Simulation summary

ωB97X-D3(BJ) predicts that gaseous GeMe3Br⁻ (doublet, in loosely held pieces, anion of: bromotrimethylgermane) (remark: the ion is at best metastable) has a zero-point energy of 2.990 eV.
ωB97X-D3(BJ) predicts that gaseous WH3⁻ (quintet, anion of: tungsten trihydride) has a zero-point energy of 0.371 eV.